Calculations on Sc4In5Al2 (P2/m) with r²SCAN yield a 3p-projected electron count per Al site in the occupied bands of 2.3 and a mean energy of the filled aluminum 3p states measured from the Fermi level of -2.91 eV. With HSE, we obtain for CdFe2I8 (C2/m) a calculated bandgap of 2.05 eV. With r²SCAN+rVV10 shifted to the HSE06 gap, we obtain for C12H8Br2S (Pc) a refractive index in the long-wavelength limit of 2.00, a high-frequency dielectric constant of 3.99, a refractive index at 589 nm of 2.15, a static electronic birefringence of 0.606, a birefringence value (Δn) at λ = 589 nm of 0.812 and a νd of 6.7. Calculations on Ba6AuIn2N (P2_1/c) with r²SCAN yield a volume per atom of 40.0 Å3/atom.